Computed values

We ran r²SCAN on interstitial H (charge -1) in amorphous InGaZnO4 quenched at 3 K/ps (remark: not checked against measurements; a learned potential made the glass; without the cell's charged background, about 0.2 eV higher per unit of positive charge; with the core hole its sign may differ; most sites include a lasting rearrangement of the glass; most sites probably have a lower form) and found that its O 1s core-level shift ΔEB in the initial-state approximation, averaged over all O within 4 Å of the defect and referenced to those atoms without the defect (mean value for 28 sites) is -0.08 eV, its minimum over 28 defect sites of the mean initial-state O 1s core-level binding-energy shift of O atoms within 4 Å of the defect, relative to the same atoms without the defect is -0.27 eV and its highest of 28 per-site averages of the initial-state O 1s XPS binding energy shift for oxygen within 4 Å of the defect, with respect to the same atoms in its absence is 0.15 eV.